DFT results

1. monoclinic zirconium(IV) oxide (No. 14), Te_O center, oxygen site having 4 zirconium neighbours, mean distance 2.21 Å, excess of spin-up over spin-down worth 0 μB at charge +4 and 1 μB at charge +3: r2SCAN (remark: it has rearranged away from the named sites; one charge is never the lowest (negative U)) offset ΔQ of the potential energy curve minima for charge states +4 and +3 3.57 amu^½ Å, peak atomic displacement for the +4/+3 charge-state pair 0.26 Å
2. gaseous GaH(OMe)2, name: hydridodimethoxogallium: PBE0-D3(BJ)//ωB97X-D3(BJ) (remark: not checked against measurements) vertical ionization potential 9.57 eV, adiabatic ionisation potential (AIP) for forming the rearranged cation 8.72 eV, EA_ad 0.43 eV, VDE (anion) 1.54 eV
3. F⁻ production by DEA to gas-phase CF₃CH₂CHF₂ with CHF₂CH₂CF₂ as the neutral fragment, parent molecule: 1,1,1,3,3-pentafluoropropane: PBE0-D3(BJ)//ωB97X-D3(BJ) (remark: not checked against measurements) thermochemical threshold at 0 K 2.00 eV
4. thermal NiSi₂ ALD with allylcyclopentadienylnickel pulsed before the co-reactant Si₂H₆ on silicon-terminated NiSi₂(111), doses: 10 Pa for 2 s then 100 Pa for 10 s, with 5 s purges: a mean-field microkinetic model on optB88-vdW//rev-vdW-DF2 (worse than guessing on published processes) (remark: this model missed its lab check; growth from the precursor alone may be false; the model has no sink for the precursor's carbon, so any that stays limits growth) ALD window lower temperature limit, 50–400 °C scan 175 °C
5. AlN (P63mc), wurtzite structure, in compression along [2-1-10], other stresses relaxed: r2SCAN stiffness of the softest long-wavelength acoustic mode at 12% compressive strain 23.0 GPa, stiffness of the softest long-wavelength acoustic mode at 14% compressive strain -1.9 GPa
6. hexagonal Ge (germanium) (No. 194), Pb-on-Ge substitutional defect at the (0001)-plane I3 (T2) SF, charge state 0: PBEsol on rescaled r2SCAN geometries (VASP) (remark: not checked against measurements) ΔE_seg (site adjacent to the fault plane, nearest position, negative = segregation favored) -0.002 eV
7. otherwise H-covered Si(001)-2×1, reaction Ge2H6(g) → GeH3* + GeH3* (dissociative adsorption; GeH3 goes to the Ga atom and GeH3 to the Si atom) at the two atoms of one dimer (bare Si and bare Ga), 2.36 nm² cell: rev-vdW-DF2//r2SCAN+rVV10 (remark: not checked against measurements) adsorption energy prior to reaction, negative for binding -0.51 eV, energy change on going from the separated reactants to the product -1.09 eV
8. zinc-blende BP (F-43m), F on P's site: DD-RSH-CAM highest stable charge q 1 e, lowest thermodynamically stable charge state -1 e
9. In₂O₃ in the amorphous phase, In atom (bonded to 4 O at 2.05 to 2.12 Å), defect-free, melt-quenched sample 1: HSE06 on r2SCAN geometries (remark: such values missed their lab check, which had only other elements; a learned potential made the glass) C_Q(¹¹⁵In) 194 MHz
10. amorphous InGaZnO4, O atom (bonded to 1 In, 2 Ga and 1 Zn; to 2 Ga and 1 Zn without the defect; 3.10 Å from the defect) at an O vacancy holding one H (charge -1; as H on metal; the missing O was bonded to 1 In and 2 Ga; nearest metals Ga at 1.5 Å, Zn at 1.6 Å, Zn at 2.3 Å, Ga at 2.5 Å and Ga at 3.0 Å): LAK on r2SCAN geometries (remark: such values missed their lab check; a learned potential made the glass; metals trap two of the electrons, and in HSE06 such forms are almost never as stable as charge +1) ¹⁷O quadrupole coupling constant (C_Q) 3.18 MHz
11. the reaction Rh(Me-amd)(CO)2* + O* → Rh(CO)2* + CH3NC(CH3)(O)NCH3* on Rh(111), Me-amd: N,N'-dimethylacetamidinate: harmonic transition-state theory on rev-vdW-DF2 (remark: this method missed its lab check on barriers; only an estimate, as no saddle converged) log10 of the forward rate constant in site⁻¹ s⁻¹ at 200 °C and unit coverages -6.9, log10 of the forward rate constant in site⁻¹ s⁻¹ at 300 °C and unit coverages -3.6, log10 of the forward rate constant in site⁻¹ s⁻¹ at 400 °C and unit coverages -1.2, log10 of the reverse rate constant in s⁻¹ at 300 °C, per site at unit coverages 5.8
12. Cu3Au-type TaIr₃, Fuchs–Sondheimer p = 0, no grain-boundary scattering, averaged over orientations: r2SCAN + a Boltzmann size-effect model (remark: not checked against measurements; its bulk resistivity comes from a calculation that missed its lab check) 295 K resistivity of a 5 nm-thick film 20.5 micro-ohm cm, 295 K resistivity of a 10 nm-thick film 14.6 micro-ohm cm, 295 K resistivity of a 20 nm-thick film 11.3 micro-ohm cm, 295 K resistivity of a 50 nm-thick film 9.14 micro-ohm cm
13. gallium–selenium neutral-atom pair in isolation, lowest potential curve found, separated-atom asymptote set to zero: scalar-relativistic r2SCAN (remark: not checked against measurements) interaction potential at an internuclear distance of 0.6 Å 934.5 eV, interaction potential at an internuclear distance of 0.7 Å 542.3 eV, interaction potential at an internuclear distance of 0.8 Å 304.1 eV, interaction potential at an internuclear distance of 0.9 Å 177.5 eV, interaction potential at an internuclear distance of 1 Å 107.8 eV, interaction potential at an internuclear distance of 1.1 Å 67.10 eV
14. SiCl₂N(CH₃)₂ adsorbate on the Co/Si-terminated CoSi₂(110) facet: r2SCAN+rVV10//rev-vdW-DF2 (remark: the same calculation in rev-vdW-DF2 missed its lab check) ΔEf (references: CH₄(g), NH₃(g), SiH₄(g), HCl(g), H₂(g)) -1.73 eV
15. Ru(0001) with 1 ML of H in fcc sites, O atom (bonded to Ru, and to Ru of the surface; one of 2 alike) of intact adsorbed RuO4, surface coverage 0.99 nm⁻²: RPBE ΔSCF on r2SCAN+rVV10 geometries (remark: its lab check passed, but had no case like this; at best metastable, as a reacted form is lower) O 1s core-level binding energy relative to EF (calibrated against one experimental peak) 529.51 eV
16. Pca2₁ Hf₀.₅Zr₀.₅O₂ with 12.5% Tb on cation sites, compensated by vacancies on 3.12% of O sites, fully relaxed, single Hf₁₄Zr₁₄Tb₄O₆₂ SQS: HSE06 (remark: not checked against measurements) tr(ε∞)/3 4.42
17. amorphous Al₂O₃ film surface with an areal OH density of 7.2/nm², reaction O-H* + Mo(NtBu)2(NMe2)2 → O-Mo(NtBu)2(NMe2)* + HNMe2 (Mo(NtBu)2(NMe2)2 = bis(tert-butylimido)bis(dimethylamido)molybdenum) at a full inhibitor layer of ethanol (bound by EtOH + OH* → C2H5O* + H2O; 5.4 per nm²), 1.11 nm² supercell: HSE06-D3(BJ)//r2SCAN+rVV10 (remark: not checked against measurements; a surface atom is drawn up, over an unknown barrier; one patch of a glass that a learned potential made; the separated products may be too high; the slab has a lower form) reaction energy including product desorption, relative to the separated reactants 1.27 eV
18. quartz (silicon(IV) oxide) (No. 154), N_O-Cuᵢ associate, charge 0, atom: Si with 3 O at 1.63 to 1.64 Å and 1 N at 1.66 Å, 1.7 Å from the defect: PBEsol ΔSCF on r2SCAN geometries (remark: such values missed their lab check; the frozen core may make Si's shifts 10 to 20% too large) Si 2p core-level binding energy shift from the defect-free crystal -0.97 eV
19. wurtzite Ga₀.₇₅Sc₀.₂₅N with 33.3% Al on the cation sublattice, zero stress, single Ga₂₀Al₁₆Sc₁₂N₄₈ SQS, homogeneous polarization switching via the nonpolar h-BN-like phase: PBEsol (remark: the same calculation in r2SCAN+rVV10 missed its lab check; real films switch at far lower fields) intrinsic coercive field for forward switching, from the steepest slope of the energy path 20.4 MV/cm, intrinsic coercive field from the maximum slope of the switching path, backward 20.1 MV/cm
20. gas-phase dissociative ionization e⁻ + Ti(NH2)2(NMe2) → Ti(NH2)2⁺ + NMe2 + 2 e⁻: CCSD(T)//ωB97X-D3(BJ) (remark: not checked against measurements) thermochemical threshold at 0 K 10.25 eV
21. Mo(110), with half a layer of O in threefold hollows (2×1), surface Mo atom (bonded to 2 O and 10 Mo, and to O and N of the adsorbate; 0.9 Å below the adsorbate-free surface's top heavy atom) beside intact adsorbed N2O, coverage 0.89 per nm²: r2SCAN+rVV10 (remark: at best metastable, as a reacted form is lower) smallest bond length d(Mo–O) 2.02 Å, max. Mo-O bond distance 2.14 Å, smallest bonded Mo–Mo distance 2.67 Å, largest bond length d(Mo–Mo) 3.33 Å, molybdenum–oxygen bond distance to the adsorbate 2.15 Å, molybdenum–nitrogen bond distance to the adsorbate 2.30 Å
22. non-crystalline In–Ga–Zn oxide with [In]:[Ga]:[Zn] = 3:1:1, 14 Zn atoms, defect-free, melt-quenched sample 4: r2SCAN (remark: not checked against measurements; a learned potential made the glass) σ of the initial-state Zn 1s CLS over atoms 0.19 eV, most negative initial-state Zn 1s XPS chemical shift from the mean binding energy -0.32 eV, maximum initial-state Zn 1s CLS (site BE minus the atoms' mean BE) 0.46 eV
23. SF6 adsorbed on Si(100)-(2×1), with one OH and one H on each dimer, and every OH on the same side of the row, coverage 0.85 per nm², intact: HSE06-D3//r2SCAN+rVV10 (remark: not checked against measurements; at best metastable, as a reacted form is lower in r2SCAN+rVV10) Ead (negative values indicate attraction to the surface) -0.22 eV
24. clean TiN(100), surface Ti atom (bonded to 5 N, and to O of the adsorbate; 0.1 Å below the adsorbate-free surface's top heavy atom) beside intact adsorbed EtCOOH, surface coverage 0.86 nm⁻²: RPBE ΔSCF on r2SCAN+rVV10 geometries (remark: its lab check passed, but had no case like this; its calibration, in a metal, may not carry over; at best metastable, as a reacted form is lower) Ti 2p3/2 core-level binding energy relative to EF (calibrated against one experimental peak) 454.91 eV
25. hexagonal La2O3 (P-3m1), N on O's site next to a vacancy of La, in its lowest form at each charge: HSE06 (remark: not checked against measurements) min eig(Pij), elastic dipole tensor, q = +2, EF − E_VBM = 0 (positive for expansion) 2.9 eV, intermediate principal value of the force dipole tensor (elastic dipole, positive for dilation of the crystal) in the +2 charge state, EF at the valence band top 3.8 eV, largest elastic dipole eigenvalue at charge +2, Fermi energy at the valence-band maximum (positive if the lattice expands) 8.8 eV
26. an isolated pair of neutral Al and Sr atoms, lowest electronic state found: scalar-relativistic r2SCAN highest occupied one-electron energy level at an internuclear separation of 0.5 Å -2.24 eV, highest occupied one-electron energy level at an internuclear separation of 0.6 Å -3.99 eV, highest occupied one-electron energy level at an internuclear separation of 0.7 Å -3.57 eV, highest occupied one-electron energy level at an internuclear separation of 0.8 Å -3.41 eV, highest occupied one-electron energy level at an internuclear separation of 0.9 Å -3.38 eV, highest occupied one-electron energy level at an internuclear separation of 1 Å -3.59 eV
27. initially bare RuAl(110), after adsorbing 8.0 Cl per nm², removal of one surface atom as RuCl4(g), 1.00 nm² cell: r2SCAN+rVV10 (remark: not checked against measurements; an upper bound; r2SCAN+rVV10's magnetism here may be an artefact) ΔE_removal at the most favorable site found, with any ligands drawn from the surface 8.49 eV
28. Pca2₁ ZrO₂ with 6.25% Sc on cation sites, compensated by vacancies on 1.56% of O sites, ε = +2% (biaxial), (001) film, Zr₃₀Sc₂O₆₃ SQS supercell, uniform P reversal, spacer and polar layers trading places: HSE06 on r2SCAN+rVV10 geometries calculated band-gap energy (at the transition state) 5.07 eV
29. nickel (110) surface, bare before adsorption, with 11.8 × 10¹⁴ H atoms/cm² adsorbed, 0.68 nm² surface cell: r2SCAN+rVV10 (remark: its electronic state is in doubt; this method missed its lab check on level shifts) WF 4.55 eV, change in surface work function compared with the surface before modification 0.24 eV
30. aqueous conversion of [Mg(H2O)6]²⁺ (octahedral, singlet) to [Mg(H2O)5]²⁺ (trigonal bipyramidal, singlet), water in the balanced reaction taken as liquid: ωB97M-V/SMD//B3LYP-D4 with no outer waters (remark: not checked against measurements) Gibbs energy change under standard-state conditions at 25 °C 18.7 kJ mol⁻¹
31. calcium–tellurium neutral-atom pair in isolation, for the lowest state found, signed by the polarity of the tellurium end: scalar-relativistic r2SCAN electric dipole moment at an internuclear distance of 1.2 Å -1.26 D, electric dipole moment at an internuclear distance of 1.3 Å -1.59 D, electric dipole moment at an internuclear distance of 1.4 Å -1.59 D, electric dipole moment at an internuclear distance of 1.5 Å -0.62 D, electric dipole moment at an internuclear distance of 1.6 Å -1.33 D, electric dipole moment at an internuclear distance of 1.8 Å -4.12 D
32. OH-covered Cu₂O(100) (5.6 bridging OH per nm²), a model for native Cu oxide, reaction Ru(EtCp)(NC4H4) → C11H12NRu* + H* (by C-H scission; Ru(EtCp)(NC4H4) = (ethylcyclopentadienyl)(pyrrolyl)ruthenium), 1.43 nm² supercell: r2SCAN+rVV10 (remark: not checked against measurements) reaction energy with the products still adsorbed, referenced to the separated reactants -0.56 eV